DFT results

crystal & symmetry & case & theory & result \\
\hline
Ag$_{4}$Cd & #87 & - & r²SCAN+rVV10 & crystal elongation from the Wulff construction 1; flatness of the Wulff construction 1; Wulff-shape surface energy Σγ_hkl A$_{hkl}$/ΣA_hkl 1.20 J m-2; formation energy at a particle size of 5 nm 0.119 eV per atom; Wulff crystal sphericity 0.95 \\
ScIr$_{2}$Al & #225 & - & r²SCAN & V/N 14.9 Å³ per atom \\
ZnHf$_{3}$N$_{2}$ & #194 & Be$_{\mathrm{i}}$ center & r²SCAN & Be binding energy (one added atom) 1.28 eV; ΔV$_{rel}$(Be_i) 1.5 Å³; change in total magnetization of the cell upon insertion of one Be atom 0.00 Bohr magnetons \\
ZrNbN$_{2}$ & #194 & - & r²SCAN & computed E$_{g}$ 0.00 eV \\